First-principles data

| formula | system | functional | shortest Hf–F separation, defect charge +1 [Å] | Δr(Hf) from the lattice site, q = +1 [Å] | shortest Hf–F separation, defect charge 0 [Å] | Δr(Hf) from the lattice site, q = 0 [Å] | shortest Hf–F separation, defect charge -1 [Å] | Δr(Hf) from the lattice site, q = -1 [Å] |
|---|---|---|---|---|---|---|---|---|
| rutile MgF₂ | Hf at the Mg position (Hf_{Mg}) | DFT (r2SCAN) | 2.03 | 0.01 | 2.08 | 0.12 | 2.01 | 0.41 |